C2Nb2Ta (R-3m) | r2SCAN | average volume of tantalum atoms by Bader partitioning 10.9 Å^3 | average volume of niobium atoms by Bader partitioning 15.4 Å^3 | average volume of carbon atoms by Bader partitioning 11.3 Å^3
Y8BSe4S3 (R-3m) | r2SCAN | average volume of yttrium atoms by Bader partitioning 15.7 Å^3 | average volume of boron atoms by Bader partitioning 25.5 Å^3 | average volume of selenium atoms by Bader partitioning 31.7 Å^3 | average volume of sulfur atoms by Bader partitioning 27.3 Å^3
BaPtO3 (P63mc) | r2SCAN | average volume of barium atoms by Bader partitioning 24.7 Å^3 | average volume of platinum atoms by Bader partitioning 13.0 Å^3 | average volume of oxygen atoms by Bader partitioning 13.5 Å^3
FrK3I4 (P2/c) | r²SCAN+rVV10 | average volume of francium atoms by Bader partitioning 45.5 Å^3 | average volume of potassium atoms by Bader partitioning 23.8 Å^3 | average volume of iodine atoms by Bader partitioning 64.0 Å^3
Br6Tl3Zr (P21/c) | r²SCAN+rVV10 | average volume of thallium atoms by Bader partitioning 31.5 Å^3 | average volume of zirconium atoms by Bader partitioning 15.0 Å^3 | average volume of bromine atoms by Bader partitioning 37.1 Å^3
Cd2Cs2S4Sr (C2/m) | r²SCAN+rVV10 | average volume of cesium atoms by Bader partitioning 37.7 Å^3 | average volume of strontium atoms by Bader partitioning 18.6 Å^3 | average volume of cadmium atoms by Bader partitioning 19.6 Å^3 | average volume of sulfur atoms by Bader partitioning 33.5 Å^3
YCu2GaAl (Imm2) | r2SCAN | average volume of yttrium atoms by Bader partitioning 15.8 Å^3 | average volume of copper atoms by Bader partitioning 18.3 Å^3 | average volume of gallium atoms by Bader partitioning 22.1 Å^3 | average volume of aluminum atoms by Bader partitioning 10.4 Å^3
LuMoNa2O8P (Ibca) | r2SCAN | average volume of sodium atoms by Bader partitioning 9.7 Å^3 | average volume of lutetium atoms by Bader partitioning 11.2 Å^3 | average volume of molybdenum atoms by Bader partitioning 11.2 Å^3 | average volume of phosphorus atoms by Bader partitioning 2.7 Å^3 | average volume of oxygen atoms by Bader partitioning 17.0 Å^3
Gd2Hf2O7 (Fd-3m) | r2SCAN | average volume of gadolinium atoms by Bader partitioning 14.6 Å^3 | average volume of hafnium atoms by Bader partitioning 9.9 Å^3 | average volume of oxygen atoms by Bader partitioning 13.9 Å^3
Sr4BiS2 (Cmcm) | r²SCAN+rVV10 | average volume of strontium atoms by Bader partitioning 22.0 Å^3 | average volume of bismuth atoms by Bader partitioning 61.0 Å^3 | average volume of sulfur atoms by Bader partitioning 37.3 Å^3
Li3Sc2VO6 (P-1) | r²SCAN+U | average volume of lithium atoms by Bader partitioning 3.1 Å^3 | average volume of scandium atoms by Bader partitioning 8.1 Å^3 | average volume of vanadium atoms by Bader partitioning 8.0 Å^3 | average volume of oxygen atoms by Bader partitioning 14.0 Å^3
CaSbSn (Cmcm) | r²SCAN+rVV10 | average volume of calcium atoms by Bader partitioning 14.4 Å^3 | average volume of tin atoms by Bader partitioning 31.5 Å^3 | average volume of antimony atoms by Bader partitioning 36.3 Å^3